Simulation summary

Q: What does r2SCAN+rVV10 give for Ag24PtP7Te32 (P1)?
A: The density is 6.41 g/cm³, the energy above competing phases is 118 meV/atom, the cohesive energy is 2.89 eV/atom and the states at Fermi level is 0.21 per eV per atom.

Task: estimate the r2SCAN result for monoclinic FeLa28Pd11 (Cm, no. 8).
Answer: density 6.91 g/cm³, energy above competing phases 15 meV/atom, cohesive energy 4.47 eV/atom and states at Fermi level 1.00 per eV per atom

Q: What does r2SCAN+U give for CaCr2O4 (Fd-3m)?
A: The density is 4.21 g/cm³ and the energy above competing phases is 67 meV/atom.
In the lab, CaCr2O4 (phase not stated) shows a density of 4.8 g/cm³ (pycnometry).

Q: What does r2SCAN give for triclinic Nb3S5 (P1, no. 1)?
A: The density is 4.95 g/cm³, the energy above competing phases is -15 meV/atom, the cohesive energy is 5.57 eV/atom and the states at Fermi level is 0.09 per eV per atom.

Task: estimate the r2SCAN result for tetragonal O11Sr2Ta8 (I4/mmm, no. 139).
Answer: density 10.79 g/cm³, energy above competing phases 106 meV/atom, cohesive energy 7.20 eV/atom and states at Fermi level 0.27 per eV per atom

Q: What does r2SCAN+rVV10 give for orthorhombic Cu2PbTe3 (Imm2, no. 44)?
A: The density is 6.80 g/cm³, the energy above competing phases is 102 meV/atom, the cohesive energy is 3.25 eV/atom and the states at Fermi level is 0.48 per eV per atom.

Q: What does r2SCAN give for tetragonal Ag3Mn2 (P4/m, no. 83)?
A: The density is 8.60 g/cm³, the energy above competing phases is 81 meV/atom, the cohesive energy is 2.95 eV/atom and the states at Fermi level is 0.37 per eV per atom.

Q: What does r2SCAN give for triclinic Li9Nb14S28 (P-1, no. 2)?
A: The density is 4.23 g/cm³, the energy above competing phases is 2 meV/atom, the cohesive energy is 5.12 eV/atom and the states at Fermi level is 0.31 per eV per atom.

Q: What does r2SCAN give for Mn12Ge5 (I4/m)?
A: The density is 6.38 g/cm³, the energy above competing phases is 45 meV/atom, the cohesive energy is 3.55 eV/atom and the states at Fermi level is 0.59 per eV per atom.

Q: What does r2SCAN give for orthorhombic LaNiSn2 (Cmcm, no. 63)?
A: The density is 7.67 g/cm³, the energy above competing phases is -24 meV/atom, the cohesive energy is 4.47 eV/atom and the states at Fermi level is 0.47 per eV per atom.

Q: What does r2SCAN+rVV10 give for Cu4MnSe4 (I-42m)?
A: The density is 6.05 g/cm³, the energy above competing phases is 31 meV/atom, the cohesive energy is 3.75 eV/atom and the states at Fermi level is 0.46 per eV per atom.

Q: What does r2SCAN+rVV10 give for trigonal Al2Fe2Se5 (P-3m1, no. 164)?
A: The density is 4.71 g/cm³, the energy above competing phases is 82 meV/atom and the cohesive energy is 4.07 eV/atom.

Q: What does r2SCAN give for monoclinic AgCuGeSe3 (Cc, no. 9)?
A: The density is 5.66 g/cm³, the energy above competing phases is 20 meV/atom and the cohesive energy is 3.30 eV/atom.

Q: What does r2SCAN+rVV10 give for rhombohedral bismuth(III) telluride (R-3m, no. 166) (no spin)?
A: The density is 7.59 g/cm³ and the cohesive energy is 2.79 eV/atom.
In the lab, Bi2Te3 (R-3m) shows a cohesive energy of 2.34 eV per atom (heats of formation). In the lab, Bi2Te3 (tellurobismuthite, Bi2Te2S type, R-3m) shows a density of 7.862 g/cm³ (298 K, X-ray diffraction).

Q: What does r2SCAN+rVV10 give for rhombohedral O2RbSc (R-3m, no. 166)?
A: The density is 4.66 g/cm³, the energy above competing phases is -44 meV/atom and the cohesive energy is 5.69 eV/atom.

Q: What does revTPSS give for monoclinic C6HfZr5 (C2/m, no. 12)?
A: The density is 7.61 g/cm³ and the states at Fermi level is 0.15 per eV per atom.

Task: estimate the r2SCAN+rVV10 result for monoclinic CaEuN2 (C2/m, no. 12).
Answer: density 5.31 g/cm³, energy above competing phases 14 meV/atom, cohesive energy 4.59 eV/atom and states at Fermi level 0.16 per eV per atom

Q: What does PBEsol give for La3Ga5O12 (Ia-3d)?
A: The density is 6.32 g/cm³ and the energy above competing phases is -4 meV/atom.

Q: What does r2SCAN give for rhombohedral IrMn3Ta2 (R-3m, no. 166)?
A: The density is 13.48 g/cm³, the energy above competing phases is 31 meV/atom, the cohesive energy is 5.72 eV/atom and the states at Fermi level is 0.83 per eV per atom.

Task: estimate the r2SCAN result for tetragonal AcAl12 (I4/mmm, no. 139).
Answer: density 3.89 g/cm³, energy above competing phases 28 meV/atom, cohesive energy 3.70 eV/atom and states at Fermi level 0.39 per eV per atom

Task: estimate the r2SCAN+rVV10 result for GeSb2Se4 (R-3m).
Answer: density 5.85 g/cm³ and cohesive energy 3.17 eV/atom

Task: estimate the r2SCAN result for orthorhombic Cu2Ga3Hf2 (Cmmm, no. 65).
Answer: density 10.40 g/cm³, energy above competing phases 91 meV/atom, cohesive energy 4.49 eV/atom and states at Fermi level 0.40 per eV per atom

Q: What does r2SCAN give for rhombohedral Ce2NdNi9 (R-3m, no. 166)?
A: The density is 9.22 g/cm³, the energy above competing phases is 1 meV/atom and the states at Fermi level is 0.90 per eV per atom.

Q: What does r2SCAN give for TiNb5C4 (C2/m)?
A: The density is 7.24 g/cm³, the energy above competing phases is 46 meV/atom, the cohesive energy is 7.39 eV/atom and the states at Fermi level is 0.38 per eV per atom.